Simulation summary

Formula; Symmetry; System; Method; Spacing of the Mo-Mo neighbours stretched most by the load at 0% strain in tension [angstrom]; Spacing of the Mo-Mo neighbours stretched most by the load at 1% strain in tension [angstrom]; Spacing of the Mo-Mo neighbours stretched most by the load at 2.5% strain in tension [angstrom]; Spacing of the Mo-Mo neighbours stretched most by the load at 5% strain in tension [angstrom]; Spacing of the Mo-Mo neighbours stretched most by the load at 7.5% strain in tension [angstrom]; Spacing of the Mo-Mo neighbours stretched most by the load at 10% strain in tension [angstrom]
Mo; Im-3m; ordered alloy with P on 1 of 16 Mo sites, neutral Mo15P cell of symmetry Pm-3m, in tension along [100], other stresses relaxed; DFT-r2SCAN; 3.140; 3.171; 3.217; 3.296; 3.378; 3.463